Calculated properties

* Ca2Zn3Al in P63/mmc, (10-10) surface, 14.5 Å film: DFT-HSE06 (remark: doubtful: it includes the strain energy of another functional's geometry) surface energy 0.77 J/m²
* orthorhombic MgZnSnO4 in No. 74, neutral Zn antisite on the Mg site (ZnMg), 28 atoms/cell: DFT-r2SCAN calculated widest gap near the Fermi level 1.982 eV, calculated gap between filled and empty levels 1.982 eV
* tetragonal Al2CO in No. 122, N substituting for O (NO), substituted fraction x = 1/8: SevenNet-0 (machine-learned potential) substitution energy 2.57 eV
* ScCoC2, (100) thin film, ~12 Å thick, outermost Co replaced by Ir: GAM work function 4.21 eV
* monoclinic TlCuTiTe3 in No. 11: PET-OMat-S (machine-learned potential) volume 28.2 Å³ per atom
* hexagonal InGaSTe in No. 187, Sb substituting for Te (SbTe), substituted fraction x = 1/8: DFT (LDA) (remark: doubtful: the moment doesn't fit the electron count, so bands are partly filled on this k-mesh) net spin moment of the cell 0.642 μB, largest spin moment on one atom 0.242 μB
* Zr4TiZn5 in P4/mmm: PET-OMAD-S (machine-learned potential) (remark: without LO-TO splitting) top optical phonon 225 cm⁻¹
* rhombohedral In5N2PAs2 in No. 160: DFT-r2SCAN lattice constant a 3.960 Å, lattice constant c 49.35 Å, density 5.819 g/cm³, mean distance to the nearest neighbour 2.366 Å, shortest distance between two atoms 2.161 Å
* orthorhombic MgGa in No. 63, (1 1 0) surface, 11.0-Å-thick slab: DFT-HSE06 (remark: doubtful) work function 3.47 eV
* HfZrTiS6 in P3m1, Sb substituting for S (site 6 of 6), 1 in 24: HSE06+D3(BJ) (remark: doubtful: the run may have ended in a false, metastable or unconverged electronic or spin state) calculated gap between filled and empty levels 0.000 eV, net spin moment of the cell 0.000 μB, largest spin moment on one atom 0.000 μB
* orthorhombic WIrRh2 in No. 38, Nb substituting for W (NbW) (site 2 of 2), substituted fraction x = 1/8: DFT-PBEsol substitution energy -1.09 eV
* rhombohedral Y3MoO6 in No. 148, W substituting for Mo (WMo) (site 2 of 2), substituted fraction x = 1/4: DFT-PBEsol (remark: doubtful: the cells may be in different spin or electronic states, so their differences needn't come from the stated change) net spin moment of the cell 6 μB
* triclinic PbFe2P4O14 in No. 2, neutral O vacancy (VO) (site 5 of 7), 42 atoms/cell: DFT-PBEsol (remark: not the ground state) net spin moment of the cell 20 μB, largest spin moment on one atom 3.960 μB
* trigonal InGa3PAs3 in No. 156, S substituting for P (SP), substituted fraction x = 1/4: DFT-HSE06 calculated widest gap near the Fermi level 0.348 eV, calculated gap between filled and empty levels 0.000 eV
* K2OsO2Cl4 in I4/mmm, Br substituting for Cl, 1 in 16: DFT-r2SCAN calculated widest gap near the Fermi level 2.028 eV, calculated gap between filled and empty levels 2.028 eV
* orthorhombic Ag2CdSnS2Se2 in No. 42, As substituting for S (AsS), substituted fraction x = 1/8: DFT (LDA) calculated gap between filled and empty levels 0.000 eV
* trigonal Sr3Fe2GaO9 in No. 164, vanadium substituting for Fe, substituted fraction x = 1/6: DFT-r2SCAN substitution energy -4.81 eV
* Ca5MgTe4S2 in C2/m: SG4 hole mass (harmonic mean over directions) 0.337 m_e
* hexagonal MnPd3 in No. 194, neutral C interstitial (C(i)), 24 atoms/cell: DFT-r2SCAN density of states within about 0.4 eV of the Fermi level 0.663 states/eV per atom, spin polarisation near the Fermi level -13.88 %, net spin moment of the cell 27.3 μB, largest spin moment on one atom 4.268 μB
* β-HCoO2, (10-10) surface, 5.8-Å-thick slab: TM work function 5.76 eV
* cubic BaSrTiSnO6 in No. 216: SevenNet-l3i5 (machine-learned potential) bulk modulus 152 GPa
* HfZrSe2Te2 in P3m1: r2SCAN-L density of states within about 0.4 eV of the Fermi level 0.221 states/eV per atom
* Lu2Zr2O7 in C2/m, (010) surface, 9.2 Å film: DFT-HSE06 ionization potential 7.05 eV
* MoPd6Zn in P4/mmm, neutral Mo-on-Zn antisite, 32-atom cell: WC density of states within about 0.4 eV of the Fermi level 0.822 states/eV per atom
* tetragonal BaMnNiP2 in No. 119: DFT-PBEsol volume 17.5 Å³ per atom
* cubic NbCo3C4 in No. 221: r2SCAN+rVV10 (remark: doubtful: it includes the strain energy of another functional's geometry) energy of mixing from NbC and CoC in the Fm-3m structure 131.0 meV/atom
* Sc5Zn4Al in P4/mmm: DFT-PBEsol calculated band gap 0.00 eV
* orthorhombic CaMg2Ir in No. 63, Pb substituting for Mg (PbMg), substituted fraction x = 1/16: PET-MAD-S 1.6 (machine-learned potential) substitution energy -0.14 eV
* trigonal BaZn2Sb2 in No. 164, (11-20) surface, 9.1-Å-thick slab: DFT-HSE06 electron affinity 2.60 eV
* BaGeAs2 in I-42d: DFT-r2SCAN hole mass (harmonic mean over directions) 0.275 m_e
* pyrite-type RuO2, Se substituting for Ru (SeRu), 25% Se doping: PBEsol+DMFT largest lasting moment of a d shell in the paramagnet 0.836 μB, largest instantaneous moment of a d shell 1.776 μB
* monoclinic NbMoS3Se in No. 6, free-standing 2D crystal, 2-layer slab: TM (remark: doubtful) work function 5.86 eV